First-principles data

Q: What does DFT-r2SCAN give for NaSc2O2N in P-3m1, #164?
A: The ρ is 3.80 g/cm³, the decomposition energy ΔE_d (compound minus competing phases) is 2 meV atom⁻¹ and the cohesive energy is 6.07 eV per atom.

Task: estimate the DFT-r2SCAN result for NdGdO3 in Cmc21.
Answer: E_f -3.64 eV per atom

Task: estimate the DFT-PBE result for Mg2PtH in I4/mcm, #140.
Answer: magnetic moment per atom 0.00 μB per atom

Task: estimate the rev-vdW-DF2 result for ZrO(CN2) in Imm2, #44.
Answer: E_f -1.20 eV per atom